First-principles data

La<sub>4</sub>Ga<sub>2</sub>Sn<sub>5</sub> (P2/m, no. 10) was studied in r²SCAN, where its incompressibility equals 61 GPa.
monoclinic copper germanium sulfide was studied in r2SCAN+rVV10, where its formation energy equals -0.41 eV/atom. Experiment gives Cu2GeS3 (Cc) a formation enthalpy of -226 kJ/mol (298 K, EMF).
Bi<sub>2</sub>GeTe<sub>4</sub> (R-3m, no. 166) was studied in r2SCAN+rVV10, where its formation energy equals -0.20 eV/atom. In the lab, it shows a formation enthalpy of -114 kJ/mol, or -0.169 eV/atom.
Sm<sub>2</sub>CoGa<sub>8</sub>(001) surface (P4/mmm, no. 123) was studied in RPBE, where its non-dissociative N<sub>2</sub> adsorption energy with the RPBE functional equals -0.17 eV.
Within r²SCAN, CsCl-type CaPd(211) surface (Pm-3m, no. 221) is found to have a work function φ of 2.82 eV.
Ag<sub>2</sub>ZnGa(110) surface (Pmm2, no. 25) was studied in r²SCAN, where its surface energy per unit area equals 0.60 J m⁻².
Within r2SCAN+rVV10, K4HfTe4 (P42/nmc) is found to have a modulus of elasticity in shear of 6 GPa and a modulus of elasticity in tension of 16 GPa.
SrCO<sub>2</sub> (Imm2, no. 44) was studied in r²SCAN, where its magnetization M equals 0.00 Bohr magnetons per atom.
Within RPBE, the (110) surface of Fe5Ni3 (Cmmm) is found to have a surface energy per unit area of 2.04 J m⁻².
antiperovskite Co<sub>3</sub>InN was studied in r²SCAN, where its E<sub>surf</sub> for the lowest-energy termination of the most easily formed face equals 0.94 J m⁻² and its work function Φ for the most stable facet and termination equals 4.29 eV.
Y<sub>2</sub>AgSe(010) surface (Cmcm, no. 63) was studied in the study of adsorption in BEEF-vdW (on RPBE's structures), where its BEEF-vdW ensemble standard deviation of the CO adsorption energy equals 0.17 eV.
Within r2SCAN+rVV10, Sr<sub>2</sub>IrO<sub>5</sub> (Pnma, no. 62) is found to have an equilibrium crystal shape (ECS) elongation of 1.36, an equilibrium morphology flatness of 1.01, a surface area fraction of the dominant form on the equilibrium crystal shape of 36 %, a surface energy weighted by Wulff facet area fractions of 0.998 J m⁻², a ΔE<sub>f</sub> (5 nm particle) of -2.014 eV/atom and a sphericity of the equilibrium crystal shape of 0.92.
InHf<sub>4</sub>N<sub>3</sub>(0001) surface (P6<sub>3</sub>/mmc, no. 194) was studied in RPBE, where its E<sub>ads</sub>(H) from RPBE equals -1.18 eV, its *OH adsorption energy ΔE from RPBE equals -2.02 eV and its energy of adsorption of H minus that of OH using the Hammer–Hansen–Nørskov revised PBE (RPBE) functional equals 0.84 eV.
NiAs-type scandium monotelluride was studied in r2SCAN+rVV10, where its equilibrium crystal shape (ECS) elongation equals 1.15, its equilibrium morphology flatness equals 1, its surface area fraction of the dominant form on the equilibrium crystal shape equals 45 %, its surface energy weighted by Wulff facet area fractions equals 0.861 J m⁻², its ΔE<sub>f</sub> (5 nm particle) equals -1.188 eV/atom and its sphericity of the equilibrium crystal shape equals 0.94.
CdGeO3 ilmenite (R-3) was studied in r²SCAN, where its CBM effective mass equals 0.22 m0.
Within r²SCAN, Mn<sub>8</sub>Ni<sub>9</sub>Al<sub>18</sub>Sb(010) surface (C2/m, no. 12) is found to have a surface energy per unit area of 1.53 J m⁻².
Ba<sub>8</sub>MgHf<sub>12</sub>O<sub>32</sub> (P1, no. 1) (no spin) was studied in r²SCAN, where its cell volume per atom equals 16.3 Å3/atom.
Within r2SCAN+rVV10, the (110) surface of Lu2Sn2O7 (Fd-3m) is found to have a surface energy per unit area of 2.26 J m⁻².
Mg4Te3S (I-42m) was studied in r2SCAN+rVV10, where its formation energy equals -1.16 eV/atom.
Within r²SCAN, monoclinic Li2ZrO3 (C2/c) (no spin) is found to have a cell volume per atom of 10.1 Å3/atom.
Within BEEF-vdW, on RPBE's structures, Li<sub>2</sub>BaIn(001) surface (Pmmn, no. 59) is found to have a COOH adsorption energy (BEEF-vdW) of -1.63 eV, a COOH adsorption energy minus HCOO adsorption energy using the BEEF-vdW functional of 1.68 eV and a HCOO adsorption energy (BEEF-vdW) of -3.32 eV.
KHoS<sub>2</sub> (R-3m, no. 166) was studied in r²SCAN, where its electron effective mass for density of states calculations equals 1.41 m0, its hole DOS mass equals 1.72 m0, its minimum energy separation to the next conduction band for states near the CBM equals 2.57 eV, its minimum directional electron effective mass equals 0.50 m0, its heaviest principal electron mass equals 0.74 m0 and its abs(E<sub>c</sub>↑ − E<sub>c</sub>↓) equals 0.00 eV.
Within r²SCAN, BaZnSnS4 (Fdd2) is found to have a magnetization M of 0.00 Bohr magnetons per atom.
Within LDA, HfCoAl2 (Cmcm) is found to have a calculated bandgap energy of 0.00 eV.